{"compound": "gaseous CoCp(N2)", "system": "name: (cyclopentadienyl)(dinitrogen)cobalt", "method": "CCSD(T)//ωB97X-D3(BJ)", "remark": "not checked against measurements", "adiabatic ionisation energy [eV]": 6.96, "adiabatic electron affinity Eea [eV]": 0.63}
{"compound": "amorphous Ga-Zn-O with Ga:Zn = 1:5", "system": "O atom (bonded to 4 Zn; 3.52 Å from the defect) at interstitial H (charge -1; as H on metal; nearest metals Zn at 1.6 Å, Zn at 1.8 Å, Zn at 3.0 Å, Zn at 3.0 Å and Zn at 3.2 Å)", "method": "DFT-r2SCAN", "remark": "such values missed their lab check; a learned potential made the glass; usually not the lowest form at this charge", "¹⁷O QCC (C_Q) [MHz]": 3.03, "EFG asymmetry parameter η": 0.36}
{"compound": "zincblende AlAs", "system": "Cr_Al, N↑ − N↓ equivalent to 2 μB at q = +1 and 3 μB at q = 0", "method": "DFT-r2SCAN", "remark": "may be a broken-symmetry spin state; such energies were too low in their lab check", "vertical PL energy, conduction band electron captured by the defect at q = +1 [eV]": 1.20, "vertical photoionisation energy for electron release from charge state 0 [eV]": 1.58, "vertical emission energy for recombination of a valence band hole with the defect in charge state 0 [eV]": 0.23, "Franck-Condon photoionization energy for hole release from charge +1 [eV]": 0.61}
{"compound": "amorphous In-Ga oxide (In:Ga = 1:1)", "system": "O atom (bonded to 1 In and 2 Ga at 1.81 to 2.12 Å), defect-free, quenched sample 7", "method": "LAK on r2SCAN geometries", "remark": "such values missed their lab check; a learned potential made the glass", "¹⁷O QCC (C_Q) [MHz]": 5.04}